oxygen interstitial in melt-quenched amorphous InGaZnO<sub>4</sub> (3 K/ps), at a site where it rests at charge 0 as a peroxide ion, with O bonded to Zn at 2.05 Å, In at 2.24 Å, In at 2.26 Å, and O bonded to In at 2.13 Å, In at 2.17 Å, Fermi level at the conduction band minimum, against ½O2 / HSE06 (relaxed in HSE06) (remark: a learned potential made the glass; not checked against measurements, and a related check on crystals missed; one site in one model) / formation energy at charge 0: 1.01 eV
surface reaction HCOOH_ads → HCOO_ads + H_ads on single-crystal W(110) / harmonic transition-state theory on r²SCAN+rVV10//rev-vdW-DF2 (remark: the same calculation in rev-vdW-DF2 missed its lab check on barriers) / log10(k<sub>f</sub>/s⁻¹) at 200 °C: 7.8 / log10(k<sub>f</sub>/s⁻¹) at 300 °C: 8.7 / log10(k<sub>f</sub>/s⁻¹) at 400 °C: 9.4 / log10(k<sub>rev</sub>/s⁻¹) at 300 °C, per site at unit coverages: -3.1 / log10 of the reactive sticking coefficient at 300 °C: 0.0
R3m InGaZnO<sub>4</sub> with 25% of the In atoms replaced by Sn (3.1×10²¹ cm⁻³), crystal with Ga and Zn in separate layers, periodic array of neutral dopants, at the undoped r2SCAN lattice, no spin-orbit coupling / TASK on r²SCAN geometries (remark: not checked against measurements) / Fermi velocity relative to that of the undoped band, corrected for supercell zone folding: 1 / Fermi-surface spectral weight of the unfolded band: 90 % / tin admixture in the band at the Fermi energy: 12 % / fraction of the band on the replaced host atom prior to doping, at the Fermi surface: 5.8 %
amorphous Al<sub>2</sub>O<sub>3</sub> with 7.2×10¹⁴ OH/cm², reaction O-H* + Mo(NtBu)2(NMe2)2 → O-Mo(NtBu)2(NMe2)* + HNMe2 (Mo(NtBu)2(NMe2)2 = bis(tert-butylimido)bis(dimethylamido)molybdenum) at a full inhibitor layer of aniline (bound by aniline + OH* → C6H6N* + H2O; 4.5 per nm²), 1.11 nm² cell, gas at 10 Pa / transition-state theory on optB88-vdW//r²SCAN+rVV10 (remark: not checked against measurements; a surface atom is drawn up, over an unknown barrier; crowded by its periodic images; from a constrained structure, not a true saddle; one patch of a glass that a learned potential made; the slab has a lower form; with estimated vibrations) / log10 of the rate constant from the adsorbed state in s⁻¹ at 250 °C: -93.8
polar orthorhombic (Pca21) ZrO2, (111) film at +3% biaxial strain, single domain, axis 1 the long one and 3 along the polarization as counted from fluorite / r²SCAN (remark: not checked against measurements) / e33 piezoelectric coefficient: -2.27 C/m2 / e31 piezoelectric coefficient: -4.47 C/m2 / e32 piezoelectric coefficient: -3.10 C/m2 / e15 piezoelectric coefficient: -0.54 C/m2 / e24 piezoelectric coefficient: 0.87 C/m2
the gas-phase dissociative electron attachment e⁻ + SnH2(NMe2) → SnH2 + NMe2⁻ / ωB97M-V//ωB97X-D3(BJ) (remark: not checked against measurements) / thermochemical threshold E<sub>th</sub>(0 K): 1.08 eV
AlN(10-10), with one OH on each top Al and one H on each top N, after replacing 6.5 OH per nm² by F, removal of one surface atom as AlF3(g), 0.93 nm² cell / rev-vdW-DF2//r²SCAN+rVV10 (remark: not checked against measurements; an upper bound; the starting surface has a lower form) / E<sub>removal</sub> (easiest site found, any ligands from the surface): 7.23 eV
fluorinated silicate glass (SiOF) containing 7 at.% F (Si<sub>36</sub>F<sub>8</sub>O<sub>68</sub> cell), reaction Si-F + H2 → Si-H + HF of one molecule with one Si-F bond, at one 1.58 Å bond picked as typical, with the attacked Si bonded to F at 1.58, O at 1.60, O at 1.61 and O at 1.61 Å, and the leaving F to 1 Si / r²SCAN+rVV10 (remark: this method missed its lab check on reaction energies; the glass is a bond-switching model) / ΔG<sub>rxn</sub> (25 °C, gas-phase byproduct, each gas at 1 bar): 1.53 eV / ΔG<sub>rxn</sub> (400 °C, gas-phase byproduct, each gas at 1 bar): 1.45 eV / ΔG<sub>rxn</sub> (900 °C, gas-phase byproduct, each gas at 1 bar): 1.37 eV
Ir(C2H4)2Cp adsorbed on Ir(111) / detailed balance with unit sticking on r²SCAN+rVV10//rev-vdW-DF2 (remark: the same calculation in rev-vdW-DF2 missed its lab check on binding energies) / desorption rate constant at 200 °C, log10(k/s⁻¹): 4.0 / desorption rate constant at 300 °C, log10(k/s⁻¹): 6.5 / desorption rate constant at 400 °C, log10(k/s⁻¹): 8.2
anatase (TiO<sub>2</sub>), point defect Ru<sub>i</sub> / DD-RSH-CAM (remark: the guest may have taken a host atom's site) / closest ruthenium–oxygen distance, charge state +5: 1.84 Å / closest ruthenium–oxygen distance, charge state +4: 1.91 Å
β-Si<sub>3</sub>N<sub>4</sub>, (O<sub>N</sub> + V<sub>N</sub>) complex, in its lowest form at each charge / HSE06 (remark: not checked against measurements) / P<sub>min</sub> (q = 0), lowest principal value of the elastic dipole tensor P<sub>ij</sub> (P > 0 for expansion): -11.7 eV / P<sub>2</sub> (q = 0), elastic dipole tensor eigenvalue with P<sub>1</sub> ≤ P<sub>2</sub> ≤ P<sub>3</sub> (positive for expansion): -7.9 eV / P<sub>1</sub> in the 0 charge state (elastic dipole principal values ordered P<sub>1</sub> ≥ P<sub>2</sub> ≥ P<sub>3</sub>, positive for dilatation of the crystal): 16.1 eV
gas-phase oxidative addition Mo(CH2CHCH2)Cp(CO) + CH3OH → MoH(CH2CHCH2)(CH3O)Cp(CO) / transition-state theory with Eckart tunneling on ωB97M-V//ωB97X-D3(BJ) (remark: this method missed its lab check on rates; part of the path wasn't followed, so the barrier may be higher; may be far slower at low pressure) / log10 k<sub>HPL</sub> at 100 °C (k in cm³/molecule/s): -17.7 / log10 k<sub>HPL</sub> at 200 °C (k in cm³/molecule/s): -17.2 / log10 k<sub>HPL</sub> at 300 °C (k in cm³/molecule/s): -16.8 / log10 k<sub>HPL</sub> at 400 °C (k in cm³/molecule/s): -16.5
gas-phase reaction Rh(CO)3(NO) → Rh(CO)3 + NO / a collision-limit estimate on ωB97M(2)//PBE0-D3(BJ) (remark: not checked against measurements) / maximum possible log10 k∞ at 200 °C, k∞ in s⁻¹: -1.7 / maximum possible log10 k∞ at 300 °C, k∞ in s⁻¹: 1.9 / maximum possible log10 k∞ at 400 °C, k∞ in s⁻¹: 4.5
a 5-layer stack of WS2 in AbA CaC BcB CbC BaB stacking, sites lettered from the bottom, anions in capitals / rev-vdW-DF2 (remark: not checked against measurements) / van der Waals gap between the facing atomic planes of layers 1 and 2 from the bottom: 3.051 Å / van der Waals gap between the facing atomic planes of layers 2 and 3 from the bottom: 3.050 Å / van der Waals gap between the facing atomic planes of layers 3 and 4 from the bottom: 3.056 Å / van der Waals gap between the facing atomic planes of layers 4 and 5 from the bottom: 3.051 Å
COOH/Ni(111) / r²SCAN+rVV10//rev-vdW-DF2 (remark: the same calculation in rev-vdW-DF2 missed its lab check) / formation energy w.r.t. H<sub>2</sub>O(g) + CH<sub>4</sub>(g) + H<sub>2</sub>(g): 1.51 eV
α-cristobalite SiO2(101) with 4.9 Cl per nm², full inhibitor layer of aniline (bound by aniline + Cl* → C6H6N* + HCl), 1.63 nm² cell, 4.9 molecules per nm² / r²SCAN+rVV10 (remark: this layer may not form) / energy of the highest occupied electronic state of the slab with respect to the vacuum level: -4.98 eV / vacuum-referenced conduction band minimum (CBM) of the slab: -1.10 eV
amorphous HfO<sub>2</sub> with 6.7×10¹⁴ OH/cm², reaction iPrOH → OiPr* + H* (by O-H scission; iPrOH = isopropanol), 1.19 nm² cell, gas at 10 Pa / transition-state theory on r²SCAN+rVV10 (remark: this method missed its lab check on sticking probabilities; one patch of a glass that a learned potential made; the product can fall back, so it assumes a further step that takes 1 s; with estimated vibrations) / common logarithm of the net per-site reaction rate in s⁻¹ at 150 °C, competition from other reactions ignored: -1.0 / common logarithm of the net per-site reaction rate in s⁻¹ at 250 °C, competition from other reactions ignored: -2.7 / common logarithm of the net per-site reaction rate in s⁻¹ at 350 °C, competition from other reactions ignored: -4.4 / common logarithm of the net per-site reaction rate in s⁻¹ at 450 °C, competition from other reactions ignored: -5.6
the reaction CH3CH2CH2* → CH3CHCH2* + H* on Mo(111) / r²SCAN+rVV10//rev-vdW-DF2 (remark: not checked against measurements) / ΔE of reaction with adsorbates at infinite separation: -0.45 eV
cubic Y<sub>2</sub>O<sub>3</sub> in Ia-3, cubic, point defect C<sub>i</sub> / r²SCAN (remark: this charge state isn't settled) / closest carbon–oxygen distance, charge state +4: 1.28 Å / closest carbon–oxygen distance, charge state +3: 1.36 Å / closest carbon–oxygen distance, charge state +1: 1.42 Å / closest carbon–oxygen distance, charge state -2: 1.49 Å
V_O + NH complex near the a-HfO<sub>2</sub>/a-In<sub>2</sub>O<sub>3</sub> interface, 0.0 Å into the amorphous HfO2 from interface 1 / r²SCAN (remark: one site in one model; the passivant doesn't stay bonded at the defect; its depth differs with its charge; this method missed its lab check) / O–H bond length in charge state +4: 0.976 Å / harmonic O-H bond-stretching frequency, q = +4: 3520 cm-1 / fundamental O-H stretch frequency (anharmonic), charge state +4: 3294 cm-1 / harmonic O–deuterium stretch wavenumber, q = +4: 2563 cm-1 / anharmonic O-D stretching frequency, charge state +4: 2443 cm-1
the reaction H2O* + I* → HI* + OH* on Ni-terminated δ-Ni2Si(100) (axes b < a < c) / rev-vdW-DF2 / d<sub>TS</sub>(O-H), breaking bond: 1.65 Å / forming H-I bond distance at the TS: 1.71 Å / absolute value of the transition-state imaginary frequency, frozen slab: 243 cm-1 / q<sub>ads</sub>(TS), net Bader charge: -0.61 e / ZPVE correction to the forward barrier height: -0.14 eV
reaction Ru(cyclo[CCHCHCHCH])(Cp)* → Ru(Cp)* + cyclo[CCHCHCHCH]* on Ru(10-11) / r²SCAN+rVV10//rev-vdW-DF2 (remark: this method puts whole depositions too far uphill) / ΔE of reaction with adsorbates at infinite separation: -0.06 eV
polar o-HfO<sub>2</sub> co-doped on the cation sublattice with Y (12.5%) and Nb (12.5%), stress-free, one quasi-random Hf24Y4Nb4O64 cell, single domain, axis 1 the long one and 3 along the polarization as counted from fluorite / HSE06 (remark: not checked against measurements) / elastic modulus C11: 294 GPa / elastic modulus C22: 385 GPa / elastic modulus C33: 380 GPa / elastic modulus C23: 120 GPa / elastic modulus C13: 78 GPa / elastic modulus C12: 107 GPa
near-interfacial H_i defect in an a-ZrO<sub>2</sub>/a-Al<sub>2</sub>O<sub>3</sub> stack, 2.7 Å into the amorphous Al2O3 from interface 1, bonded to 1 O at charge +1, bonded to 1 Al at charge -1 / HISS (remark: one site in one model; a metastable level in HSE06; the same calculation in HSE06 missed its lab check) / E<sub>t</sub> − E<sub>v</sub> (0/-1), a-ZrO<sub>2</sub>: 2.93 eV
gaseous Ru(dmbd), name: (2,3-dimethylbutadiene)ruthenium / ωB97M-V without VV10//ωB97X-D3(BJ) (remark: not checked against measurements) / average static electronic dipole polarizability: 15.8 Å3
nitrogen vacancy near the Si<sub>3</sub>N<sub>4</sub>/Si(001) interface, 2.1 Å into the amorphous Si3N4 from interface 1, at a site bonded to 3 Si / HISS (remark: one site in one model; the same calculation in HSE06 missed its lab check) / effective correlation energy U_eff at charge state 0: 0.96 eV
an extra Ru atom in organosilicate glass (SiCOH) with one methyl group to each Si, charge 0, mean over cells' lowest sites / r²SCAN (remark: this method missed its lab check; the glass is a bond-switching model) / shortest interatomic distance from Ru: 1.55 Å
amorphous SiBCN containing 8 atomic percent hydrogen (modeled as Si<sub>28</sub>B<sub>24</sub>N<sub>54</sub>C<sub>8</sub>H<sub>10</sub>), reaction Si-N + HF → Si-F + H-N of one molecule with one Si-N bond, at one 1.74 Å bond picked as typical, with the attacked Si bonded to 4 N, and the leaving N to 1 B and 2 Si at angles of 116° and 121° to the bond / r²SCAN+rVV10 (remark: barely checked against measurements; the glass is a bond-switching model; other bonds change too; this glass's gap and easiest reactions may be those of defects; probably about 0.2 eV too low, to judge by coupled cluster on molecules; the attacked bond doesn't fully break) / energy of the transition state with respect to the separated reactants (free molecule and glass): 0.78 eV / reaction barrier measured from the molecule's most stable state beside the bond: 0.70 eV
rutile SnO2 in P42/mnm, Mn on Sn's site, in its lowest form at each charge / r²SCAN (remark: the supercell may bias an open shell's anisotropy; not checked against measurements) / lowest principal value of the elastic dipole tensor for q = -1, E<sub>F</sub> = E<sub>VBM</sub> (positive = expansive): -7.9 eV / median eigenvalue of P<sub>ij</sub> for q = -1 and E<sub>F</sub> = E<sub>v</sub> (positive = lattice expansion): -1.2 eV / highest elastic dipole principal value for the defect with charge -1, Fermi level at the top of the valence band (expansion positive): -0.8 eV
the gas-phase oxidative addition RhCp + SiH2Cl2 → Rh(SiH2Cl)CpCl / CCSD(T)//ωB97X-D3(BJ) (remark: the same calculation in ωB97M-V missed its lab check on transition metals' reaction enthalpies) / reaction enthalpy ΔH<sub>r</sub> (298 K): -184.8 kJ/mol
an O vacancy near the interface of SiO2 on Si3N4, 0.4 Å into the amorphous SiO2 from interface 1, at a site bonded to 2 Si / HSE06 (remark: one site in one model; one charge is only metastable; not converged with the cell's size; this method missed its lab check) / E<sub>t</sub> − E<sub>v</sub> (+2/0), a-Si<sub>3</sub>N<sub>4</sub>: -0.14 eV / E<sub>C</sub> − E<sub>t</sub> (+2/0, a-Si<sub>3</sub>N<sub>4</sub>): 4.58 eV / E<sub>t</sub> − E<sub>v</sub> (+2/0), a-SiO<sub>2</sub>: 2.28 eV / E<sub>C</sub> − E<sub>t</sub> (+2/0, a-SiO<sub>2</sub>): 5.19 eV
gaseous TiF3(NH3)⁻, singlet, in loosely held pieces, anion of: amminetrifluorotitanium / ωB97X-D3(BJ) (remark: a ground state's spin is unsure) / ZPE correction: 1.131 eV / lowest harmonic wavenumber ν̃_min: 36 cm-1 / highest ν<sub>harm</sub>: 3590 cm-1